Calculated properties

In4NPAs2 (R3m), neutral arsenic vacancy defect (VAs) (site 1 of 2), supercell size: 32 atoms; DFT (PBEsol); DOS within ~0.4 eV of E_F 0.155 states/eV per atom
MnCoAlSi (F-43m), substitutional bismuth impurity at the silicon site (BiSi), 1-in-8 replacement; r2SCAN meta-GGA (remark: doubtful); DOS within ~0.4 eV of E_F 0.528 states/eV per atom
CoNiSi2 (Pmn2_1), substitutional zinc impurity at the nickel site (ZnNi), dopant: Zn, 25%; rev-vdW-DF2; DOS within ~0.4 eV of E_F 0.332 states/eV per atom
FeAl (Pm-3m), neutral Al vacancy, 32-atom cell; DFT (PBE); DOS within ~0.4 eV of E_F 0.912 states/eV per atom; spin polarization near E_F -33.74 %; total spin moment m_s of the cell 12.36 μB; maximum spin magnetic moment on a single atom 1.738 μB
SrCaSi4 (P2/c); PBE+D3(BJ) (remark: doubtful); DOS within ~0.4 eV of E_F 0.285 states/eV per atom
VCr3C4 (Pmmm), substitutional manganese impurity at the chromium site (Mn_Cr) (site 1 of 2), 1-in-12 replacement; DFT (PBEsol) (remark: doubtful: the cells may differ in a second way, such as a distortion that only some of them made, so their differences needn't come from the stated change); DOS within ~0.4 eV of E_F 0.792 states/eV per atom; spin polarization near E_F 25.80 %; total spin moment m_s of the cell 12.87 μB; maximum spin magnetic moment on a single atom 2.080 μB
Si2CGe (P3m1), neutral germanium vacancy defect (VGe) (site 1 of 2), supercell size: 32 atoms; GFN1-xTB (tight binding); DOS within ~0.4 eV of E_F 0.181 states/eV per atom
WVS2Te2 (P-6m2); PBE+D3(BJ); DOS within ~0.4 eV of E_F 0.430 states/eV per atom; spin polarization near E_F -23.94 %; maximum spin magnetic moment on a single atom 0.673 μB
LiAg2In2 (R-3m); r2SCAN meta-GGA; DOS within ~0.4 eV of E_F 0.229 states/eV per atom
BaCuRuAs2 (I-4m2), neutral Ru vacancy, 25-atom cell; RPBE; DOS within ~0.4 eV of E_F 0.719 states/eV per atom
Ti3NbCN3 (R3m), neutral carbon vacancy defect (VC), supercell size: 32 atoms; DFT (PBEsol); DOS within ~0.4 eV of E_F 0.414 states/eV per atom
TaW2MoN4 (Amm2), C substituting for N (next to 2 Ta and 4 W), 8.33% C; r2SCAN meta-GGA; DOS within ~0.4 eV of E_F 0.402 states/eV per atom
α-Ta, substitutional tin dopant (SnTa), 1-in-32 replacement; r2SCAN+rVV10; DOS within ~0.4 eV of E_F 1.149 states/eV per atom
PtSeTe (P3m1), neutral selenium-on-tellurium antisite (SeTe), supercell size: 27 atoms; DFT (PBE); DOS within ~0.4 eV of E_F 0.315 states/eV per atom
CoNi3Si4 (Pm), ε_biaxial = +2%, strain plane (100) in the ordered-cell basis; DFT (PBE); DOS within ~0.4 eV of E_F 0.308 states/eV per atom
Li2MgTl (Fm-3m), Zn substituting for Tl, 25% Zn; WC (remark: doubtful); DOS within ~0.4 eV of E_F 0.347 states/eV per atom
Ag9In2Sn (P2/m), neutral Sn interstitial, 24-atom cell; r2SCAN meta-GGA; DOS within ~0.4 eV of E_F 0.263 states/eV per atom
GaVC2 (P3m1), Hg substituting for Ga (4-fold site), 1 in 8; PW91; DOS within ~0.4 eV of E_F 0.378 states/eV per atom
Ag2CuSn (Pmn21), Ga substituting for Sn, 1 in 8; r2SCAN meta-GGA; DOS within ~0.4 eV of E_F 0.257 states/eV per atom
Hf2W3Ti3Si8 (Pmm2); WC; DOS within ~0.4 eV of E_F 0.533 states/eV per atom
RuCuAl2 (Amm2); WC; DOS within ~0.4 eV of E_F 0.328 states/eV per atom
PdZnAl4 (I422), substitutional tin impurity at the zinc site (SnZn), 1-in-4 replacement; DFT (PBE); DOS within ~0.4 eV of E_F 0.323 states/eV per atom
IrPtSi2 (Pmn2_1), substitutional ruthenium impurity at the iridium site (RuIr), dopant: Ru, 25%; DFT (PBE) (remark: doubtful: the average over energy may be far from the value at the Fermi level itself, and can even change the other way); DOS within ~0.4 eV of E_F 0.195 states/eV per atom
pyrite-type RuO2; r2SCAN meta-GGA; DOS within ~0.4 eV of E_F 0.453 states/eV per atom